* NbBiO4 [Cmc2_1]: LAK directionally averaged hole effective mass (harmonic mean) 1.517 m_e